First-principles data

Q: What does SevenNet-0 (machine-learned potential) give for a (11-20)-oriented ZnCdO2 surface [R3m, rhombohedral] (film thickness 8.4 Å)?
A: The surface energy is 0.6 J/m².

Task: estimate the PET-OMat-S (machine-learned potential) result for a (11-20)-oriented Al3GaSb4 surface [R3m, rhombohedral] (film thickness 4.4 Å).
Answer: surface energy 0.4 J/m²

Task: estimate the GGA-PBEsol result for a (0 1 0)-oriented NbSb2 surface [C2/m, monoclinic] (film thickness 5.4 Å).
Answer: density of states within about 0.2 eV of the Fermi level 0.733 states/eV per atom

Task: estimate the GGA-PBEsol result for a (1 0 0)-oriented TiGeO4 surface [Pmn21, orthorhombic] (film thickness 5.8 Å).
Answer: electron affinity 5.0 eV